First-principles data

| formula | space group | case | method | remark | result |
|---|---|---|---|---|---|
| Nb$_{4}$B$_{2}$SnP | P-6m2 | neutral native tin interstitial, 32-atom cell, from the pure elements | DFT-PBEsol | - | defect formation enthalpy ΔH$_{f}$ 7.12 eV |
| BaSrAgSbO6 | I-4 | - | MACE-MPA-0 (machine-learned potential) | - | highest Γ-point phonon frequency of the simulation cell 609.8 1/cm |
| MoMnGaC | P-3m1 | (11-20) facet, 4.4 Å film | r2SCAN+rVV10 | - | electronic DOS in a window of about ±0.2 eV centered on the Fermi energy 0.433 states/eV per atom; spin polarization around the Fermi energy -3.18 %; maximum spin magnetic moment on a single atom 3.128 Bohr magnetons |
| Na$_{2}$NiPbO$_{4}$ | P2/m | neutral hydrogen interstitial, 32-atom cell, from the pure elements | r2SCAN+rVV10 | doubtful: it includes the strain energy of another functional's geometry | defect formation enthalpy ΔH$_{f}$ 0.44 eV |
| NaPoSe2 | I41/amd | (110) surface, 8.4 Å film | AM05 | - | VBM depth below vacuum 4.26 eV |
| Ti$_{2}$V$_{2}$N | P4/mmm | - | DFT-r2SCAN | - | bulk modulus 201 GPa |
| ordered TaW$_{2.5}$Mo$_{0.5}$ | Pbam | neutral tungsten vacancy defect (site 1 of 3), 32-atom cell | DFT-HSE06 | - | electronic DOS in a window of about ±0.4 eV centered on the Fermi energy 0.430 states/eV per atom |
| lanthanum monoantimonide | - | (110) film, about 15 Å thick | PBEsol+SOC | doubtful | work function 3.56 eV |
| ordered In$_{0.5}$Al$_{0.5}$P$_{0.5}$Sb$_{0.5}$ | Cc | (010) facet, 8.5 Å film | TASK | - | calculated band gap E$_{g}$ 1.86 eV |
| BiSbSSe$_{2}$ | P2/m | - | PET-OMat-S+D3(BJ) (machine-learned potential) | - | arithmetic mean of the Voigt and Reuss shear moduli 18.68 GPa; Young's modulus E in the Hill approximation 47.86 GPa; highest Γ-point phonon frequency of the simulation cell 228.2 1/cm; ν$_{H}$ 0.281 |
| Ba9In4N | P-1 | - | r2SCAN+SOC | - | electronic DOS in a window of about ±0.4 eV centered on the Fermi energy 0.964 states/eV per atom |
| CaZnAl | C2/m | neutral O interstitial, 36-atom cell | vdW-DF2 | - | electronic DOS in a window of about ±0.4 eV centered on the Fermi energy 0.486 states/eV per atom |
| Na$_{3}$VTe$_{4}$ | R3m | - | r2SCAN+D3(BJ)-ATM | - | average volume per atom 30.0 Å^3/atom |
| TiPdNiAu | I-4m2 | (100) facet, 9.6 Å film | DFT-HSE06 | doubtful: it includes the strain energy of another functional's geometry | γ$_{surf}$ 2.04 J/m2 |
| ordered Na$_{0.875}$Li$_{0.125}$O | C2/m | - | BLYP+D3 | doubtful: it includes the strain energy of another functional's geometry | ΔE$_{mix}$ vs. P63/mmc LiO and P63/mmc NaO 41.91 meV atom⁻¹ |
| Ca$_{3}$Co$_{4}$Ga$_{2}$ | C2/m | - | DFT-PBEsol | without LO-TO splitting | highest Γ-point phonon frequency 307 1/cm |
| Ga5AlN6 | Pmm2 | neutral N vacancy (site 4 of 4), 48-atom cell | DFT-r2SCAN | - | total magnetic moment per cell 0.981 Bohr magnetons; maximum spin magnetic moment on a single atom 0.043 Bohr magnetons |
| Sc$_{2}$Te | - | (100) film, about 8 Å thick, with In for the outermost Sc | vdW-DF3-opt1 | - | work function 4.22 eV |
| BaAg$_{3}$Sb$_{2}$ | C2/m | (100) facet, 7.9 Å film | r2SCAN+SOC | - | work function 3.47 eV |
| Pd$_{4}$Ag$_{3}$Cu | C2/m | gold incorporated on the silver sublattice (next to 4 Ag and 8 Pd), 1 in 12 | SevenNet-0 (machine-learned potential) | - | substitution energy E$_{sub}$ -0.06 eV |
| Lu2Si2O7 | C2/m | Se substituting for Si, 1 in 6 | AM05 | doubtful: it includes the strain energy of another functional's geometry | substitution energy E$_{sub}$ 8.37 eV |
| FeIr2Rh | I4/mmm | (100) surface, 5.7 Å film | HSE03 | - | net magnetization 1.16 μ_B/atom |
| Na$_{2}$MnSnSe$_{4}$ | P-4 | neutral copper interstitial, 32-atom cell, from the pure elements | DFT (LDA) | doubtful: it includes the strain energy of another functional's geometry | defect formation enthalpy ΔH$_{f}$ 1.02 eV |
| SnSTe | C2 | neutral O interstitial, 36-atom cell | HISS | - | calculated largest gap near E$_{F}$ 2.092 eV; calculated highest occupied to lowest unoccupied eigenvalue gap 2.092 eV |
| ordered Ag$_{2}$HgSnSe$_{1.5}$S$_{2.5}$ | P1 | - | DFT (LDA) | doubtful: it includes the strain energy of another functional's geometry | ΔE$_{mix}$ vs. Pmn21 Ag$_{2}$HgSnSe$_{4}$ and Pmn21 Ag$_{2}$HgSnS$_{4}$ -0.453 meV atom⁻¹ |
| ε-Fe$_{5}$Al$_{8}$ | - | silver incorporated on the iron sublattice (13-fold site), 1 in 10 | PET-OMat-S (machine-learned potential) | - | substitution energy E$_{sub}$ 0.66 eV |
| Pd$_{2}$NiAu | R-3m | (10-10) facet, 7.9 Å film | HISS | doubtful: it includes the strain energy of another functional's geometry | γ$_{surf}$ 1.54 J/m2 |
| ZrNbTe$_{4}$ | P-3m1 | - | optB88-vdW | - | electronic DOS in a window of about ±0.4 eV centered on the Fermi energy 0.503 states/eV per atom |
| Mg$_{14}$YSn | P-6m2 | - | DFT-PBEsol | - | electronic DOS in a window of about ±0.4 eV centered on the Fermi energy 0.520 states/eV per atom |
| HgC$_{4}$N$_{2}$H$_{4}$Br$_{2}$ | C2/m | neutral hydrogen vacancy defect, 26-atom cell | r2SCAN+D3(BJ) | - | total magnetic moment per cell 1 Bohr magnetons; maximum spin magnetic moment on a single atom 0.315 Bohr magnetons |
| potassium chromium disulfide | P-3m1 | (11-20) facet, 7.2 Å film | HSEsol | - | electron affinity χ 2.88 eV |
| BaSr3In2Ga2O10 | P1 | - | DFT-r2SCAN | doubtful: it includes the strain energy of another functional's geometry | enthalpy of formation -2.52 eV/atom |